formula & space group & theory & result \\
\hline
Nb$_{8}$Ag$_{3}$Pd & C2/m, no. 12 & DFT-r2SCAN & avg. distance from Pd to its 12 NNs 2.945 Å; avg. distance from Ag to its 12 NNs 2.952 Å \\
ZrPdPt7 & Fmm2 & DFT-r2SCAN & avg. distance from Pd to its 12 NNs 2.806 Å \\
Pd3Pt3Cu2 & Immm & DFT-r2SCAN & avg. distance from Pd to its 12 NNs 2.739 Å \\